Simulation summary

YZrIr2Al (space group I-4m2), +2.4% uniaxial strain along [001] by r²SCAN+SOC -> volume 20 Å³ per atom
tetragonal Mg6NiPtPd4 (space group I4/mmm), +1.6% [001] uniaxial strain by PBEsol+DMFT -> largest lasting moment of a d shell in the paramagnet 0.052 μB, largest instantaneous moment of a d shell 0.878 μB, mass enhancement of the quasiparticles 1.073
orthorhombic AlZrZnSn (space group Pmmm) by DFT (PBEsol) (remark: without LO-TO splitting) -> highest zone-center phonon 303 cm⁻¹
tetragonal Ti4PdHg (space group P4/mmm) by r²SCAN+rVV10 -> volume 17 Å³ per atom
rhombohedral HgMg2S2Se (space group R3m) by PET-OMAD-S (machine-learned potential) -> shear modulus (Hill average) 15.39 GPa, Young's modulus (Hill average) 42.09 GPa, elastic constant C11 75.44 GPa, elastic constant C12 46.59 GPa, elastic constant C13 38.72 GPa, elastic constant C33 76.57 GPa
monoclinic Bi2O3 by GW (G0W0@PBEsol) -> calculated band gap 3.1 eV; vs experiment: band gap 2.85 eV (α, monoclinic)
trigonal ordered In0.25Al0.75Sb0.25As0.75 (space group P3m1) by DFT (PBEsol) -> bulk modulus 62 GPa
rock-salt TiC (space group Fm-3m), +1.5% uniaxial strain along [001], other dimensions held by DFT-LDA (remark: without LO-TO splitting) -> highest zone-center phonon 551 cm⁻¹
tetragonal AgMn2AlO4 (space group I-42m) by HSE06 hybrid DFT (remark: not the ground state) -> calculated band gap 1.4 eV
HfPtPdCu (space group I-4m2), +1.6% biaxial strain in the (001) plane by AM05 -> calculated band gap 0.0 eV
trigonal ordered Cd0.5Zn0.5S0.5Se0.5 (space group P3m1), biaxial ε∥ = -1.6%, (0001) plane by r2SCAN meta-GGA -> volume 24 Å³ per atom
monoclinic ordered Mg0.25Zn0.5Cd0.25Te0.5Se0.5 (space group Pm) by PET-MAD-S 1.6+D3(BJ) (machine-learned potential) -> shear modulus (Hill average) 19.17 GPa, Young's modulus (Hill average) 50.83 GPa, highest zone-centre vibration of the computed cell 279.9 cm⁻¹, Poisson's ratio (Hill average) 0.326, longitudinal speed of sound in a polycrystal 3.804 km/s, transverse speed of sound in a polycrystal 1.935 km/s